{"formula": "SnGeSeTe", "sg": "Pmc2_1", "xc": "rVV10", "bulk modulus K [GPa]": 26}
{"formula": "Pb4S2SeTe", "sg": "Cm", "xc": "HSE06", "volume per atom [Å^3/atom]": 29.1}
{"formula": "Be3CdZn2Se6", "sg": "P3m1", "xc": "PET-OMat-S (machine-learned potential)", "elastic constant C44 [GPa]": 24.45, "Poisson's ratio (Voigt–Reuss–Hill average)": 0.286, "polycrystalline P-wave velocity [km s⁻¹]": 4.549, "polycrystalline transverse sound velocity [km s⁻¹]": 2.492, "θD^el [K]": 298.1}
{"formula": "Zr3SeS5", "sg": "R3", "case": "+0.5% isotropic strain within the (0001) plane", "xc": "DD-RSH-CAM", "computed energy band gap [eV]": 1.92}
{"formula": "2H-CuAlO2", "sg": "P63/mmc", "xc": "LDA", "lowest Γ-point phonon frequency excluding acoustic modes (imaginary reported as negative) [cm^-1]": 79.09}
{"formula": "Nb2VMo", "sg": "P4/mmm", "xc": "PBEsol", "elastic constant C13 [GPa]": 149.9, "elastic constant C33 [GPa]": 317.4, "elastic constant C44 [GPa]": 21.41, "direction-averaged Drude plasma frequency [eV]": 7.639, "unscreened plasma energy in the basal plane [eV]": 7.514, "c-axis Drude plasma frequency [eV]": 7.882}
{"formula": "B2PN", "sg": "I-42d", "xc": "HSE06", "computed energy band gap [eV]": 3.35}
{"formula": "Al4As3Sb", "sg": "P3m1", "xc": "PET-OMat-S (machine-learned potential)", "remark": "without LO-TO splitting", "highest optical phonon frequency at Γ [cm^-1]": 360}
{"formula": "LaSc2Ga3", "sg": "P4/mmm", "xc": "r2SCAN", "D(E) averaged from about 0.4 eV below to about 0.4 eV above EF [states/eV per atom]": 0.533, "frequency of the highest optical mode at Γ in the computed cell [cm^-1]": 252.2}
{"formula": "Ca3GaO", "sg": "Pm-3m", "xc": "r2SCAN+D4", "D(E) averaged from about 0.4 eV below to about 0.4 eV above EF [states/eV per atom]": 0.530}
{"formula": "SrRu2GeP", "sg": "I4mm", "xc": "PET-OMat-S (machine-learned potential)", "volume per atom [Å^3/atom]": 18.8}
{"formula": "Zn3Sn3Sb4P2", "sg": "Cm", "xc": "r2SCAN+SOC", "remark": "doubtful: it includes the strain energy of another functional's geometry", "excess enthalpy over a mechanical mixture of R3m ZnSnP2 and R3m ZnSnSb2 [meV atom⁻¹]": 27.44}
{"formula": "Al3P2Sb", "sg": "Cm", "xc": "PET-OMAD-S (machine-learned potential)", "remark": "without LO-TO splitting", "highest optical phonon frequency at Γ [cm^-1]": 422}
{"formula": "MgZn6Se5Te2", "sg": "R3m", "xc": "MACE-MPA-0 (machine-learned potential)", "bulk modulus K [GPa]": 48}
{"formula": "ScZrRuRh", "sg": "F-43m", "xc": "r2SCAN", "remark": "without LO-TO splitting", "highest optical phonon frequency at Γ [cm^-1]": 253}
{"formula": "Si4Ge3Sn", "sg": "Cm", "xc": "PBEsol", "D(E) averaged from about 0.2 eV below to about 0.2 eV above EF [states/eV per atom]": 0.042}
{"formula": "GaN", "sg": "P42/mnm", "xc": "HSE06", "computed energy band gap [eV]": 3.19, "experiment": "GaN (2H, P63mc): band gap = 3.4 eV"}
{"formula": "AlSiCN", "sg": "P3m1", "case": "+1.5% biaxial strain in the (11-20) plane", "xc": "PBEsol", "computed energy band gap [eV]": 3.07}
{"formula": "Al2TeS4", "sg": "C2/m", "case": "lattice parameters set to Ga2TeS4 values", "xc": "PET-MAD-S 1.6+D3(BJ) (machine-learned potential)", "remark": "without LO-TO splitting", "highest optical phonon frequency at Γ [cm^-1]": 543}
{"formula": "ScAuGe", "sg": "F-43m", "xc": "HSE06", "computed energy band gap [eV]": 0.51}
{"formula": "K2CdGeS4", "sg": "I-4", "xc": "PBEsol", "computed energy band gap [eV]": 2.22}
{"formula": "LaAg2Zn", "sg": "R-3m", "xc": "rev-vdW-DF2", "D(E) averaged from about 0.2 eV below to about 0.2 eV above EF [states/eV per atom]": 0.709, "average band velocity magnitude at EF [10⁵ m/s]": 4.696}
{"formula": "FrRuCl6", "sg": "R-3", "xc": "r2SCAN", "remark": "not the ground state", "elastic constant C33 [GPa]": 26.83, "elastic constant C44 [GPa]": 3.00, "frequency of the highest optical mode at Γ in the computed cell [cm^-1]": 347.2, "largest atomic spin magnetic moment [μB]": 1.913, "Poisson's ratio (Voigt–Reuss–Hill average)": 0.306, "polycrystalline P-wave velocity [km s⁻¹]": 2.119}
{"formula": "InAsO3", "sg": "R3m", "xc": "TM", "orientationally averaged effective hole mass (harmonic average) [mₑ]": 2.131}